DFT results

| Crystal | Case | Method | Remark | Reaction barrier with respect to the adsorbed reactant [eV] | Apparent activation barrier relative to the separated reactants [eV] | Activation energy of the reverse reaction [eV] | Overall energy barrier (largest energy rise from any state to any later state) [eV] |
|---|---|---|---|---|---|---|---|
| dimer-reconstructed Si(100)-(2×1) surface with each dimer atom capped by one H | etch step (*Ge)(*Si)(*SiH)SiH + HCl(g) → (*Si)(*SiH)SiHCl + *GeH (HCl breaking the Si-Ge back bond; Ge in place of one of the site's Si neighbours), in-plane supercell area: 1.18 nm2 | ωB97M-V//r2SCAN+rVV10 with a CCSD(T) cluster correction | r2SCAN+rVV10 missed its lab check on barriers; a lower path may exist | 1.61 | 1.43 | 1.43 | 1.61 |